First-principles data

crystal	system	functional	remark	upper bound on log10(k∞/s⁻¹) at 200 °C	upper bound on log10(k∞/s⁻¹) at 300 °C	upper bound on log10(k∞/s⁻¹) at 400 °C
the gas-phase reaction Zn(thd)2 → Zn(thd) + thd	thd: 2,2,6,6-tetramethyl-3,5-heptanedionato	a collision-limit estimate on ωB97M(2)//PBE0-D3(BJ)	not checked against measurements	-25.4	-17.1	-11.2
gas-phase reaction WCl5(NMe3) → WCl5 + NMe3	-	a collision-limit estimate on PBE0-D3(BJ)	not checked against measurements; spin-orbit coupling is treated only roughly	8.3	10.0	11.2